{"compound": "NO(ads) on IrSi(011) (b < a < c setting) with outermost Si layer", "method": "optB88-vdW//rev-vdW-DF2", "remark": "the same calculation in rev-vdW-DF2 missed its lab check on binding energies", "ΔG of adsorption at 200 °C and a pressure of 10 Pa, harmonic adsorbate model [eV]": -0.34, "ΔG of adsorption at 300 °C and a pressure of 10 Pa, harmonic adsorbate model [eV]": -0.09, "ΔG of adsorption at 400 °C and a pressure of 10 Pa, harmonic adsorbate model [eV]": 0.17}
{"compound": "H interstitial in amorphous Ga-Zn-O (Ga:Zn = 2:1)", "system": "H attached to both Ga (1.67 Å) and Zn (1.75 Å), 2.42 Å from the closest O, charge state q = -1", "method": "DFT-r2SCAN", "remark": "a learned potential made the glass; this method's wavenumbers just missed their lab check", "highest-frequency H vibrational mode (harmonic) [cm^-1]": 1773, "Bader charge on H [e]": -0.50}